| Compound | Case | Functional | Remark | Ground-state Bader charge of Hf [e] | Bader charge of Hf with the core hole (hole charge included) [e] |
|---|---|---|---|---|---|
| fluorinated (001) surface of monoclinic HfO<sub>2</sub> with a bridging F coverage of 7.6 nm⁻² | surface Hf atom (bonded to 4 O and 2 F, and to O of the adsorbate; 1.0 Å below the adsorbate-free surface's top heavy atom; one of 2 alike) beside reacted Si(OEt)4 (split into C6H15O3Si (on Hf and O) and C2H5O (on Hf)), θ = 0.95 nm⁻² | r2SCAN on r2SCAN+rVV10 geometries | one of several forms of this termination; the surface is metastable, as it has a lower form; other products may be lower | 2.67 | 2.84 |